Simulation summary

Ga2NP (#156), at the lattice parameters of Al2NP / PET-MAD-S 1.6 (machine-learned potential) (remark: without LO-TO splitting) / ω_max(Γ): 605 cm-1